Calculated properties

formula, system, theory, remark, result
a-In-Zn-O (cation ratio In:Zn = 1:3), "H atom (neighbours Zn at 1.80 Å (which has 3 O), Zn at 1.81 Å (4 O); nearest O at 2.33 and 2.49 Å) at an O vacancy holding two H (charge +1; as two H on metals; the missing O was bonded to 1 In and 3 Zn; nearest metals In at 1.9 Å, Zn at 2.1 Å, Zn at 2.2 Å, Zn at 2.4 Å and In at 3.3 Å)", r2SCAN meta-GGA, a learned potential made the glass; the structure isn't a minimum in HSE06; this form is never the stable one in HSE06, net s spin on the atom (in its PAW sphere) 0.172 electrons
"OH-terminated m-HfO2(-111) (terminal OH: 2.3 nm⁻², bridging OH: 2.3 nm⁻²)", "surface O atom (bonded to 3 Hf, and to Hf of the adsorbate; 1.3 Å below the adsorbate-free surface's top heavy atom) beside intact adsorbed Hf(OMe)4, surface concentration Γ = 0.76 nm⁻²", r2SCAN+rVV10, a bond of the surface opens, shortest bond length O-Hf 2.18 Å; longest bond length O-Hf 2.31 Å; bond length O-Hf (to the adsorbate) 2.15 Å
"(2×1) Si(100) with H on every dimer atom, one each, after 5.1 nm⁻² of the H is displaced by Cl", "removal of one surface atom as SiCl(g), 1.18 nm² slab cell", RPBE//r2SCAN+rVV10, not checked against measurements; an upper bound, "removal energy (at the easiest site found, with any ligands taken from the surface) 5.10 eV"
the reaction RuH(PF3)4* → Ru(PF3)4* + H* on Al-terminated RuAl(100), -, rev-vdW-DF2, "this method missed its lab check; only an estimate, as no saddle converged", activation barrier from the adsorbed reactant 0.12 eV
"fluorinated β-Ga2O3(010), with 11.6 F per nm²", "reaction Ga* + 3 F* + 2 Hacac(g) → Ga vacancy + GaF(acac)2(g) + 2 HF(g) at a top Ga atom (originally bonded to 3 F and 2 O), 1.37 nm² cell", RPBE//r2SCAN+rVV10, "r2SCAN+rVV10 missed its lab check on which materials etch; the surface is metastable, as it has a lower form", overall reaction energy per atom removed 1.76 eV
zero-bias MIM junction of FE ZrO2(001) (Pca2_1) with Pt(111) on both sides, "8 cation planes thick, fcc Pt strained to fit the film, abrupt single-domain model, polarization counted from cubic fluorite, planes counted from the interface that the polarization points away from", r2SCAN+rVV10, not checked against measurements; the electrode is strained by up to 5.3%; an electrode reconstructed, mean cation Bader charge in cation plane 7 2.68 e; mean cation Bader charge in cation plane 8 2.51 e
"Mo (110), bare", "reaction [C2H5O]* + Mo(NtBu)2(NMe2)2 → NMe2* + [C2H5O]Mo(NtBu)2(NMe2) (Mo(NtBu)2(NMe2)2 = bis(tert-butylimido)bis(dimethylamido)molybdenum) at a full inhibitor layer of ethanol (bound by EtOH → C2H5O* + ½ H2; 5.9 per nm²), in-plane cell area 1.54 nm²", optB88-vdW//r2SCAN+rVV10, "not checked against measurements; from a constrained structure, not a true saddle", transition-state energy (relative to the separated reactants) 0.93 eV; activation barrier (from the adsorbed state) 1.92 eV
fluorine-on-oxygen substitutional defect in amorphous indium-gallium-zinc oxide (In:Ga:Zn molar ratio of 2:1:3), "relative to half a molecule each of F2 and O2, electron chemical potential at the CBM, O site with original nearest neighbours Zn at 1.94, 1.97 Å and In at 2.12, 2.27 Å", HISS, "a learned potential made the glass; not checked against measurements; one site in one model; the ion has left its site, so it's more like an interstitial near a neutral vacancy", formation energy (charge -1) -0.09 eV
V_O–2Cl complex near the interface of a-SiO2 on a-InGaZnO4, "within non-crystalline InGaZnO4, 0.8 Å from interface no. 1", HSE06 hybrid DFT, one site in one model; a metastable level; includes a wider rearrangement of the stack; this method missed its lab check, transition level above valence band of amorphous InGaZnO4 (+1/0) 1.12 eV
amorphous InGaZnO4 (cooled at 3 K/ps), "O atom (neighbours Ga at 1.80 Å (which has 4 O), In at 2.08 Å (6 O), In at 2.31 Å (5 O)), defect-free, quenched sample 1, 1 eV broadening, energy scale calibrated to ZnO's measured peak", r2SCAN with half a core hole, not checked against measurements; a learned potential made the glass, peak cross-section of the O K-edge absorption (1st of 2 peaks) 0.99 Mb; peak cross-section of the O K-edge absorption (2nd of 2 peaks) 1.03 Mb
SiH2(NEt2)2 adsorbed on bare monoclinic ZrO2(-111), "undissociated, 0.75 molecules/nm²", r2SCAN+rVV10, -, net Bader charge on the adsorbate 0.19 e; vacuum level shift on adsorption -0.54 eV
a-Ga-Zn-O (cation ratio Ga:Zn = 5:1), "Ga atom (bonded to 4 O; 3.62 Å from the defect) at interstitial H (charge -1; as a hydroxyl; nearest metals Zn at 2.4 Å, Ga at 2.4 Å, Ga at 2.9 Å, Ga at 3.1 Å and Ga at 3.6 Å)", r2SCAN meta-GGA, "not checked against measurements; a learned potential made the glass; metals trap two of the electrons, and in HSE06 such forms are almost never as stable as charge +1; includes a lasting rearrangement of the glass; without the cell's charged background, about 0.2 eV higher per unit of positive charge; with the core hole its sign may differ", initial-state Ga 1s binding-energy shift (relative to its element's mean in the defect-free film) -0.20 eV; initial-state Ga 1s binding-energy shift (relative to the same atom without the defect) -0.33 eV
"initially bare Ru(0001), then modified (added H: 1.3 per nm²)", "recoil ejection of H from the surface, kick along the outward normal to the H atom, which has 3 H-Ru bonds to the surface and is outermost, 0.76 nm² cell at 0 K, one trajectory after a recoil of 3.067 eV", r2SCAN molecular dynamics, -, greatest force pulling the H back 2.02 eV/Å; rise of the H at the greatest force 0.98 Å; angle of its flight from the normal (as the H comes clear) 1 degrees; kinetic energy of its lateral motion (as the H comes clear) 0.00 eV; kinetic energy of the slab (as the H comes clear) 0.01 eV; largest displacement in the slab (as the H comes clear) 0.01 Å
elementary step *Rh(hfac)(CO) → *Rh(CO) + *hfac over Rh(211), hfac: hexafluoroacetylacetonate, harmonic transition-state theory on rev-vdW-DF2, this method missed its lab check on barriers, "log10 of the forward rate constant in s⁻¹ (200 °C) 3.7; log10 of the forward rate constant in s⁻¹ (300 °C) 5.2; log10 of the forward rate constant in s⁻¹ (400 °C) 6.3; log10 of the backward rate constant in s⁻¹ (300 °C, per site at unit coverages) 5.2"
cubic scandium oxide, "diffusion of O-site C via O vacancies, path: the lowest for long-range travel, charge 0", GGA-PBEsol, not checked against measurements, migration barrier 2.30 eV
the aqueous cleavage of the In-N bond of In(OH)2(H2O)-NHIn(OH)2(H2O) (a cluster model of InN) by acid hydrolysis with H3O⁺, "3 further explicit waters, etchant at 1 mol/L, hydrolysis", r2SCAN-D4/SMD//B3LYP-D4, "this method missed its lab check; the change with temperature is unreliable; the metal has fewer neighbors than in many solids, so may react far more easily than its film; the metal may hold too few waters; ωB97M-V's barriers on metals are below measured ones; forms with a further bridge, which can be much lower, were left out", "log10 of the Eyring rate per bond in s⁻¹ (80 °C, 1 mol/L of etchant) 2.0; log10 of the Eyring rate per bond in s⁻¹ (160 °C, 1 mol/L of etchant) 3.9"